First-principles data

SnSi4CGe4 [P1] | HSE06 (remark: doubtful: it includes the strain energy of another functional's geometry) | Si5CGe4–Sn5CGe4 mixing energy (I-4 endmembers as reference): 10.00 meV/atom